Calculated properties

[HSE06 hybrid DFT] wurtzite GaN (space group P63mc), Mg on Ga's site next to a vacancy of N, charge +1, spin 1/2, about Cs symmetry, nucleus: Ga with 3 N at 1.89 Å, 3.55 Å from the atom with the most spin (remark: this charge is never the stable one; the isotropic part lacks core polarization): isotropic hf interaction constant a of ⁶⁹Ga = -5.81 MHz, Ga-69 dipolar hyperfine constant A_dip (A∥ = A_iso + 2A_dip) = 22.8 MHz